Simulation summary

Compound & Space group & System & Method & Remark & Result \\
\hline
rock-salt PbSe & - & Cd-on-Pb substitution, chemical potentials referenced to the elemental phases & HSE06 & not checked against measurements & formation energy (EF = Eg/2) 0.10 eV; defect charge state q (EF at midgap) 0.00 e; defect formation energy ΔHD,q (q = 0, EF = EV) 0.10 eV \\
rhombohedral BaTiO₃ & R3m & Ta-on-Ti substitution, chemical potentials referenced to the elemental phases & rev-vdW-DF2 with HSE06 band edges & not checked against measurements & formation energy (EF = Eg/2) -0.63 eV; defect charge state q (EF at midgap) 1 e \\